Compound	Space group	Functional	Remark	Result
AuTiZrN	Cmcm	DFT (r2SCAN)	-	elastic constant (C44) 123 GPa; elastic constant (C55) 99.1 GPa; elastic constant (C66) 43.3 GPa
InCuSr	P21/m	DFT (r2SCAN)	-	reflectance (450 nm) 49 %; reflectance (550 nm) 49 %; reflectance (633 nm) 57 %; reflectance (650 nm) 57 %
Cr12P7	P-6	DFT (r2SCAN)	metallic, and in good metals electrons carry most of the heat	bulk over shear modulus 1.06; longitudinal sound speed 6.28 km/s; transverse sound speed 4.06 km/s; mean sound speed 4.45 km/s; Debye temperature 568 K; minimum lattice thermal conductivity 1.5 W/(m K)
ZnPdRhV	P4mm	DFT (r2SCAN)	-	electrons per atom (filled shells, Zn 3d) 10; band centre from the Fermi level (filled shells, Zn 3d) -7.30 eV